BaCa2PbCl8 (space group P2/m) was studied in r2SCAN+rVV10, where its average Bader volume of Ba equals 27.1 Å3, its average Bader volume of Ca equals 13.6 Å3, its average Bader volume of Pb equals 24.1 Å3 and its average Bader volume of Cl equals 35.4 Å3.

Ba1 F5 Sb1 (space group #57) was studied in r2SCAN meta-GGA, where its average Bader volume of Ba equals 23.8 Å3, its average Bader volume of Sb equals 20.8 Å3 and its average Bader volume of F equals 15.5 Å3.

MnNi5 (space group P4/mmm) was studied in r2SCAN meta-GGA, where its average Bader volume of Mn equals 10.6 Å3 and its average Bader volume of Ni equals 11.0 Å3.

Sr8N4S (space group F-43m) was studied in r2SCAN+rVV10, where its average Bader volume of Sr equals 23.8 Å3, its average Bader volume of N equals 24.9 Å3 and its average Bader volume of S equals 44.8 Å3.

Within r2SCAN meta-GGA, Au3 La2 Sn6 (space group #63) is found to have an average Bader volume of La of 23.4 Å3, an average Bader volume of Au of 24.9 Å3 and an average Bader volume of Sn of 26.9 Å3.

Within r2SCAN meta-GGA, Ag2 Ba1 Ca4 (space group #11) is found to have an average Bader volume of Ba of 37.6 Å3, an average Bader volume of Ca of 23.6 Å3 and an average Bader volume of Ag of 59.1 Å3.

Within r2SCAN meta-GGA, Ca1 Ga1 Ge1 (space group #12) is found to have an average Bader volume of Ca of 14.5 Å3, an average Bader volume of Ga of 21.5 Å3 and an average Bader volume of Ge of 28.7 Å3.

Within r2SCAN meta-GGA, Au2 Cd1 F12 (space group #15) is found to have an average Bader volume of Cd of 14.3 Å3, an average Bader volume of Au of 11.3 Å3 and an average Bader volume of F of 14.9 Å3.

Li4 P2 S6 (space group #164) was studied in r2SCAN meta-GGA, where its average Bader volume of Li equals 3.7 Å3, its average Bader volume of P equals 11.1 Å3 and its average Bader volume of S equals 29.2 Å3.

Na2 Sr1 Te4 Th1 (space group #10) was studied in r2SCAN+rVV10, where its average Bader volume of Na equals 10.4 Å3, its average Bader volume of Sr equals 20.0 Å3, its average Bader volume of Th equals 24.2 Å3 and its average Bader volume of Te equals 51.7 Å3.

Within r2SCAN+rVV10, Ag1 Ba2 Te4 (space group #115) is found to have an average Bader volume of Ag of 22.3 Å3, an average Bader volume of Ba of 27.3 Å3 and an average Bader volume of Te of 40.3 Å3.

Ba5Zr2N6 (space group P-1) was studied in r2SCAN meta-GGA, where its average Bader volume of Ba equals 27.2 Å3, its average Bader volume of Zr equals 13.3 Å3 and its average Bader volume of N equals 20.2 Å3.

N1 Si3 Ta5 (space group #193) was studied in r2SCAN meta-GGA, where its average Bader volume of Ta equals 13.7 Å3, its average Bader volume of Si equals 16.9 Å3 and its average Bader volume of N equals 9.7 Å3.

Within r2SCAN meta-GGA, Pd1 Si3 Sr2 Zn4 (space group #115) is found to have an average Bader volume of Sr of 18.1 Å3, an average Bader volume of Pd of 21.6 Å3, an average Bader volume of Zn of 16.0 Å3 and an average Bader volume of Si of 22.9 Å3.

C3 Zn1 Zr4 (space group #194) was studied in r2SCAN meta-GGA, where its average Bader volume of Zr equals 13.0 Å3, its average Bader volume of Zn equals 25.1 Å3 and its average Bader volume of C equals 14.7 Å3.

B2 K3 O6 Sr1 (space group #164) was studied in r2SCAN meta-GGA, where its average Bader volume of K equals 20.5 Å3, its average Bader volume of Sr equals 16.8 Å3, its average Bader volume of B equals 1.7 Å3 and its average Bader volume of O equals 18.9 Å3.

Ga2 La1 Mg1 Pd1 (space group #44) was studied in r2SCAN meta-GGA, where its average Bader volume of La equals 23.4 Å3, its average Bader volume of Mg equals 6.7 Å3, its average Bader volume of Pd equals 27.6 Å3 and its average Bader volume of Ga equals 23.4 Å3.

C2 I1 Pu2 (space group #15) was studied in r2SCAN meta-GGA, where its average Bader volume of Pu equals 21.3 Å3, its average Bader volume of C equals 13.0 Å3 and its average Bader volume of I equals 36.7 Å3.

La1 O6 Tl3 (space group #11) was studied in r2SCAN meta-GGA, where its average Bader volume of Tl equals 16.0 Å3, its average Bader volume of La equals 17.3 Å3 and its average Bader volume of O equals 13.0 Å3.

MgNi2O4 (space group Pbcm) was studied in r2SCAN+U, where its average Bader volume of Mg equals 4.7 Å3, its average Bader volume of Ni equals 7.4 Å3 and its average Bader volume of O equals 10.8 Å3.

MgCo3P2 (space group C2/m) was studied in r2SCAN meta-GGA, where its average Bader volume of Mg equals 5.4 Å3, its average Bader volume of Co equals 11.5 Å3 and its average Bader volume of P equals 16.0 Å3.

Within r2SCAN+rVV10, Br1 Hg2 Rb1 S2 (space group #11) is found to have an average Bader volume of Rb of 28.6 Å3, an average Bader volume of Hg of 27.6 Å3, an average Bader volume of S of 30.8 Å3 and an average Bader volume of Br of 45.5 Å3.

TbAg2In (space group Fm-3m) was studied in r2SCAN meta-GGA, where its average Bader volume of Tb equals 17.1 Å3, its average Bader volume of Ag equals 22.2 Å3 and its average Bader volume of In equals 22.4 Å3.

Within r2SCAN+rVV10, Cs2PbNpS4 (space group P2/m) is found to have an average Bader volume of Cs of 36.8 Å3, an average Bader volume of Pb of 25.2 Å3, an average Bader volume of Np of 19.8 Å3 and an average Bader volume of S of 31.5 Å3.